Computed values

Within r2SCAN meta-GGA, K₃Al₂V₃O₁₂ (Ia3̄d, #230) is found to have an electronic permittivity of 3.54, a lowest optical vibration of 86 cm⁻¹, a highest vibration at Γ, with the longitudinal shift of 932 cm⁻¹ and a width of negative permittivity between 770 and 1250 cm⁻¹ of 123 cm⁻¹.
Within r2SCAN meta-GGA, Bi₂OS₂ (P4/nmm, #129) is found to have an electronic permittivity of 13.56.
GeIBr (Pnma, #62) was studied in r2SCAN meta-GGA, where its electronic permittivity equals 5.95, its lowest optical vibration at Γ equals -37 cm⁻¹ and its highest vibration at Γ, with the longitudinal shift equals 188 cm⁻¹.
Within r2SCAN meta-GGA, ZnBeBr₇Cl (C2/c, #15) is found to have an electronic permittivity of 4.11.
NaBrF4 (I4/mcm) was studied in r2SCAN meta-GGA, where its electronic permittivity equals 2.45, its lowest optical vibration equals 89 cm⁻¹, its highest vibration at Γ, with the longitudinal shift equals 586 cm⁻¹ and its frequency of Na in step with its own copies equals 154 cm⁻¹.
Li₂CuAlSb₂ (P4̄m2, #115) was studied in HSE06 hybrid DFT, where its electronic permittivity equals 13.66, its lowest optical vibration at Γ equals 84 cm⁻¹ and its highest vibration at Γ, with the longitudinal shift equals 345 cm⁻¹.
CuPSe (Cmc2₁, #36) was studied in r2SCAN meta-GGA, where its electronic permittivity equals 13.29, its lowest optical vibration at Γ equals 62 cm⁻¹, its highest vibration at Γ, with the longitudinal shift equals 456 cm⁻¹ and its polar coupling factor 1/ε∞ − 1/ε0 equals 0.0054.
sodium yttrium tetrafluoride (P3, #143) was studied in r2SCAN meta-GGA, where its electronic permittivity equals 2.30.
Within r2SCAN meta-GGA, Al(SCN)Cl2 (Pm) is found to have an electronic permittivity of 3.11.
Within r2SCAN meta-GGA, NaSi₂BO₆ (P1, #1) is found to have an electronic permittivity of 2.31, a lowest optical vibration of 59 cm⁻¹, a highest vibration at Γ, with the longitudinal shift of 1228 cm⁻¹ and a width of negative permittivity between 770 and 1250 cm⁻¹ of 68 cm⁻¹.
Bi2Se3 (C2/m) was studied in r2SCAN meta-GGA, where its electronic permittivity equals 14.50. In the lab, Bi2Se3 (R-3m) shows an electronic permittivity of 29 (in the basal plane, 298 K, from oscillator fit, free-carrier term separated, infrared reflectance).
Within r2SCAN meta-GGA, monoclinic NaSbS2 (C2/c) is found to have an electronic permittivity of 6.87, a lowest optical vibration of 57 cm⁻¹, a highest vibration at Γ, with the longitudinal shift of 341 cm⁻¹ and a frequency of Na in step with its own copies of 142 cm⁻¹.
Bi₂SeS₂ (P3̄m1, #164) was studied in r2SCAN meta-GGA, where its electronic permittivity equals 11.33, its lowest optical vibration at Γ equals 41 cm⁻¹, its highest vibration at Γ, with the longitudinal shift equals 256 cm⁻¹ and its mean frequency of the polar vibrations equals 78 cm⁻¹.
Within r2SCAN meta-GGA, 3R-zirconium(II) chloride is found to have an electronic permittivity of 8.84.
Zn₂(TeO₃)Cl₂ (P2₁/m, #11) was studied in r2SCAN meta-GGA, where its electronic permittivity equals 3.83.
Hg2MoTe2O8 (C2/c) was studied in HSE06 hybrid DFT, where its electronic permittivity equals 2.94, its lowest optical vibration at Γ equals 11 cm⁻¹ and its highest vibration at Γ, with the longitudinal shift equals 1014 cm⁻¹.
hafnon (hafnium(IV) silicate) was studied in r2SCAN meta-GGA, where its electronic permittivity equals 3.70, its lowest optical vibration at Γ equals 144 cm⁻¹, its highest vibration at Γ, with the longitudinal shift equals 1110 cm⁻¹ and its mean frequency of the polar vibrations equals 286 cm⁻¹. In the lab, HfSiO4 (phase not stated) shows an electronic permittivity of 3.8.
Within r2SCAN meta-GGA, Fr₂YAcS₄ (P3̄m1, #164) is found to have an electronic permittivity of 4.49, a lowest optical vibration of 34 cm⁻¹ and a top vibration frequency of 277 cm⁻¹.
Within r2SCAN meta-GGA, TlTaBr₆ (C2/c, #15) is found to have an electronic permittivity of 5.00.
Within r2SCAN meta-GGA, inverse perovskite barium lithium fluoride is found to have an electronic permittivity of 2.50, a lowest optical vibration of 138 cm⁻¹ and a top vibration frequency of 501 cm⁻¹.
Within r2SCAN meta-GGA, MgGa₂Te₄ (I4̄2m, #121) is found to have an electronic permittivity of 8.05.
Within r2SCAN meta-GGA, Cu₆SnWSe₈ (F4̄3m, #216) is found to have an electronic permittivity of 9.24, a lowest optical vibration of 45 cm⁻¹, a highest vibration at Γ, with the longitudinal shift of 288 cm⁻¹, a largest principal refractive index of 3.04 and a mean Born charge of W of 0.10 e.
Within r2SCAN meta-GGA, CuPaCl₆ (R3̄, #148) is found to have an electronic permittivity of 5.27, a lowest optical vibration of 61 cm⁻¹, a highest vibration at Γ, with the longitudinal shift of 330 cm⁻¹ and a frequency of Cu in step with its own copies of 72 cm⁻¹.
Cs₃AgO (R3̄, #148) was studied in r2SCAN meta-GGA, where its electronic permittivity equals 4.35, its lowest optical vibration equals 8 cm⁻¹, its highest vibration at Γ, with the longitudinal shift equals 324 cm⁻¹ and its frequency of Ag in step with its own copies equals 38 cm⁻¹.